Simulation summary

Be₂ScTaO₆ (R3̄, no. 148) | r²SCAN | ρ: 5.64 g/cc | E_hull (compound itself excluded from the hull): 122 meV/atom | atomization energy per atom: 6.82 eV/atom